Computed values

## C2Hf4N5Zr3 (I4mm)
SevenNet-0 (machine-learned potential) results
elastic tensor component C44: 90.25 GPa
polycrystalline Poisson's ratio ν (Hill average): 0.301

## Co4Ga3V (I4/mmm)
MACE-MPA-0 (machine-learned potential) results
elastic tensor component C44: 109.3 GPa
polycrystalline Poisson's ratio ν (Hill average): 0.355
polycrystalline longitudinal sound velocity: 5.562 km s⁻¹
polycrystalline transverse sound velocity: 2.636 km s⁻¹
elastic-constant Debye temperature T_D: 385.9 K

## C2CuGaNb4 (P-6m2)
MACE-MPA-0 (machine-learned potential) results
elastic tensor component C44: 67.50 GPa
polycrystalline Poisson's ratio ν (Hill average): 0.320
polycrystalline longitudinal sound velocity: 5.606 km s⁻¹
polycrystalline transverse sound velocity: 2.883 km s⁻¹
elastic-constant Debye temperature T_D: 393.7 K

## CCrNTi (P4mm)
SevenNet-l3i5 (machine-learned potential) results
elastic tensor component C44: 95.59 GPa
polycrystalline Poisson's ratio ν (Hill average): 0.272
polycrystalline longitudinal sound velocity: 8.075 km s⁻¹
polycrystalline transverse sound velocity: 4.517 km s⁻¹
elastic-constant Debye temperature T_D: 708.7 K

## NaMg2AlS4 (I-42m)
r2SCAN meta-GGA results
elastic tensor component C44: 30.25 GPa
polycrystalline Poisson's ratio ν (Hill average): 0.352
polycrystalline longitudinal sound velocity: 5.929 km s⁻¹
polycrystalline transverse sound velocity: 2.831 km s⁻¹
elastic-constant Debye temperature T_D: 334.7 K

## Ba4SbBiO (I4mm)
MACE-MPA-0 (machine-learned potential) results
elastic tensor component C44: 12.12 GPa
polycrystalline Poisson's ratio ν (Hill average): 0.255
polycrystalline longitudinal sound velocity: 2.941 km s⁻¹
polycrystalline transverse sound velocity: 1.686 km s⁻¹
elastic-constant Debye temperature T_D: 165.2 K

## SSiY2 (I4_1/amd)
SevenNet-l3i5 (machine-learned potential) results
elastic tensor component C44: 18.72 GPa
polycrystalline Poisson's ratio ν (Hill average): 0.300

## Al3FeSi2Ti3 (P-62m)
MACE-MPA-0 (machine-learned potential) results
elastic tensor component C44: 103.2 GPa
polycrystalline Poisson's ratio ν (Hill average): 0.287

## CoP2SrV (I-4m2)
MACE-MPA-0 (machine-learned potential) results
elastic tensor component C44: 24.26 GPa
polycrystalline Poisson's ratio ν (Hill average): 0.304
polycrystalline longitudinal sound velocity: 4.826 km s⁻¹
polycrystalline transverse sound velocity: 2.561 km s⁻¹
elastic-constant Debye temperature T_D: 325.3 K

## Ca3Cu7Mg2 (R-3m)
MACE-MPA-0 (machine-learned potential) results
elastic tensor component C44: 17.12 GPa
highest Γ-point phonon frequency of the simulation cell: 252.7 cm^-1
polycrystalline Poisson's ratio ν (Hill average): 0.325
polycrystalline longitudinal sound velocity: 4.267 km s⁻¹
polycrystalline transverse sound velocity: 2.174 km s⁻¹
elastic-constant Debye temperature T_D: 276.1 K

## AgCl6Cs2Cu (I4/mmm)
SevenNet-l3i5 (machine-learned potential) results
elastic tensor component C44: 7.39 GPa
highest Γ-point phonon frequency of the simulation cell: 299.8 cm^-1
polycrystalline Poisson's ratio ν (Hill average): 0.305
polycrystalline longitudinal sound velocity: 2.498 km s⁻¹
polycrystalline transverse sound velocity: 1.324 km s⁻¹
elastic-constant Debye temperature T_D: 142.6 K

## PtCu6 (R-3)
EAM (force field) results
elastic tensor component C44: 49.73 GPa
highest Γ-point phonon frequency of the simulation cell: 267.3 cm^-1
polycrystalline Poisson's ratio ν (Hill average): 0.324
polycrystalline longitudinal sound velocity: 4.355 km s⁻¹
polycrystalline transverse sound velocity: 2.220 km s⁻¹
elastic-constant Debye temperature T_D: 326.6 K

## PoSbBr (P3m1)
rVV10 results
elastic tensor component C44: 18.51 GPa
polycrystalline Poisson's ratio ν (Hill average): 0.289

## LaPd2SbP (P4/nmm)
PET-OMat-S (machine-learned potential) results
elastic tensor component C44: 30.43 GPa
polycrystalline Poisson's ratio ν (Hill average): 0.356
polycrystalline longitudinal sound velocity: 4.266 km s⁻¹
polycrystalline transverse sound velocity: 2.017 km s⁻¹
elastic-constant Debye temperature T_D: 246.1 K

## Nb4Ti4Zn (I4/mmm)
PET-MAD-S 1.6 (machine-learned potential) results
elastic tensor component C44: 37.06 GPa
polycrystalline Poisson's ratio ν (Hill average): 0.382
polycrystalline longitudinal sound velocity: 4.925 km s⁻¹
polycrystalline transverse sound velocity: 2.156 km s⁻¹
elastic-constant Debye temperature T_D: 281.0 K

## Pt7V (I4/mmm)
MEAM (force field) results
elastic tensor component C44: 94.10 GPa
polycrystalline Poisson's ratio ν (Hill average): 0.367
polycrystalline longitudinal sound velocity: 4.456 km s⁻¹
polycrystalline transverse sound velocity: 2.039 km s⁻¹
elastic-constant Debye temperature T_D: 278.9 K